Calculated properties

According to r2SCAN meta-GGA, tetragonal ScMnRh₂ (space group #123) has a mean Bader basin volume (Sc) of 9.8 Å³, a mean Bader basin volume (Mn) of 11.2 Å³ and a mean Bader basin volume (Rh) of 20.1 Å³.
At the r2SCAN+rVV10 level, CsInAl2Br8 (space group R-3) shows a mean Bader basin volume (Cs) of 39.2 Å³, a mean Bader basin volume (In) of 32.5 Å³, a mean Bader basin volume (Al) of 5.3 Å³ and a mean Bader basin volume (Br) of 41.8 Å³.
According to r2SCAN meta-GGA, orthorhombic Mg₆Rh₅Bi (space group #71) has a mean Bader basin volume (Mg) of 5.4 Å³, a mean Bader basin volume (Rh) of 26.3 Å³ and a mean Bader basin volume (Bi) of 28.5 Å³.
At the r2SCAN meta-GGA level, CaLaIn6 (space group P4/mmm) shows a mean Bader basin volume (Ca) of 14.5 Å³, a mean Bader basin volume (La) of 23.8 Å³ and a mean Bader basin volume (In) of 28.8 Å³.
At the r2SCAN meta-GGA level, PdPtCuIn (space group F-43m) shows a mean Bader basin volume (Pd) of 16.5 Å³, a mean Bader basin volume (Pt) of 19.7 Å³, a mean Bader basin volume (Cu) of 11.5 Å³ and a mean Bader basin volume (In) of 13.9 Å³.
According to r2SCAN meta-GGA, MnPt3Cu (space group Cmcm) has a mean Bader basin volume (Mn) of 9.6 Å³, a mean Bader basin volume (Pt) of 17.1 Å³ and a mean Bader basin volume (Cu) of 10.5 Å³.
At the r2SCAN meta-GGA level, TlBS3 (space group P21/c) shows a mean Bader basin volume (Tl) of 31.1 Å³, a mean Bader basin volume (B) of 3.6 Å³ and a mean Bader basin volume (S) of 25.2 Å³.
At the r2SCAN meta-GGA level, orthorhombic TaPdAu (space group #44) shows a mean Bader basin volume (Ta) of 13.8 Å³, a mean Bader basin volume (Pd) of 16.4 Å³ and a mean Bader basin volume (Au) of 18.6 Å³.
At the r2SCAN meta-GGA level, ScNiPdZn (space group F-43m) shows a mean Bader basin volume (Sc) of 9.9 Å³, a mean Bader basin volume (Ni) of 15.6 Å³, a mean Bader basin volume (Pd) of 19.6 Å³ and a mean Bader basin volume (Zn) of 13.4 Å³.
According to r2SCAN+rVV10, monoclinic InGeF₃ (space group #11) has a mean Bader basin volume (In) of 27.3 Å³, a mean Bader basin volume (Ge) of 19.7 Å³ and a mean Bader basin volume (F) of 14.5 Å³.
According to r2SCAN meta-GGA, La2NiPd3As4 (space group P-4m2) has a mean Bader basin volume (La) of 21.6 Å³, a mean Bader basin volume (Ni) of 14.5 Å³, a mean Bader basin volume (Pd) of 18.6 Å³ and a mean Bader basin volume (As) of 19.6 Å³.
At the r2SCAN meta-GGA level, trigonal Zn₃Ga₄Al₂ (space group #156) shows a mean Bader basin volume (Zn) of 15.8 Å³, a mean Bader basin volume (Ga) of 17.7 Å³ and a mean Bader basin volume (Al) of 15.5 Å³.
According to r2SCAN+rVV10, monoclinic AsP₃ (space group #8) has a mean Bader basin volume (As) of 23.1 Å³ and a mean Bader basin volume (P) of 22.5 Å³.
At the r2SCAN meta-GGA level, monoclinic IrSe₂ (iridium(IV) selenide) (space group #12) shows a mean Bader basin volume (Ir) of 17.7 Å³ and a mean Bader basin volume (Se) of 20.4 Å³.
According to r2SCAN meta-GGA, La3Ir3Si7 (space group Amm2) has a mean Bader basin volume (La) of 20.6 Å³, a mean Bader basin volume (Ir) of 24.5 Å³ and a mean Bader basin volume (Si) of 15.8 Å³.
According to r2SCAN meta-GGA, Ba5PdAu2N (space group Cmc21) has a mean Bader basin volume (Ba) of 30.8 Å³, a mean Bader basin volume (Pd) of 39.9 Å³, a mean Bader basin volume (Au) of 44.4 Å³ and a mean Bader basin volume (N) of 22.2 Å³.
According to r2SCAN meta-GGA, hexagonal CaAlGe (space group #187) has a mean Bader basin volume (Ca) of 15.0 Å³, a mean Bader basin volume (Al) of 15.2 Å³ and a mean Bader basin volume (Ge) of 38.3 Å³.
According to r2SCAN meta-GGA, orthorhombic WIr₂ (space group #63) has a mean Bader basin volume (W) of 12.4 Å³ and a mean Bader basin volume (Ir) of 15.7 Å³.
According to r2SCAN+rVV10, RbCeZnTe3 (space group Cmcm) has a mean Bader basin volume (Rb) of 29.4 Å³, a mean Bader basin volume (Ce) of 22.3 Å³, a mean Bader basin volume (Zn) of 17.0 Å³ and a mean Bader basin volume (Te) of 48.4 Å³.
At the r2SCAN+rVV10 level, orthorhombic BaPuS₃ (space group #62) shows a mean Bader basin volume (Ba) of 27.2 Å³, a mean Bader basin volume (Pu) of 18.5 Å³ and a mean Bader basin volume (S) of 30.6 Å³.
According to r2SCAN+U, trigonal Cr₂TaO₆ (space group #162) has a mean Bader basin volume (Cr) of 7.0 Å³, a mean Bader basin volume (Ta) of 9.1 Å³ and a mean Bader basin volume (O) of 11.3 Å³.
According to r2SCAN meta-GGA, tetragonal SrAgGa₂Al (space group #119) has a mean Bader basin volume (Sr) of 19.1 Å³, a mean Bader basin volume (Ag) of 23.3 Å³, a mean Bader basin volume (Ga) of 24.4 Å³ and a mean Bader basin volume (Al) of 14.4 Å³.
According to r2SCAN meta-GGA, triclinic Y₃BiO₇ (space group #2) has a mean Bader basin volume (Y) of 12.6 Å³, a mean Bader basin volume (Bi) of 12.8 Å³ and a mean Bader basin volume (O) of 14.5 Å³.
At the r2SCAN meta-GGA level, V4Ni5 (space group I4/mmm) shows a mean Bader basin volume (V) of 10.6 Å³ and a mean Bader basin volume (Ni) of 12.4 Å³.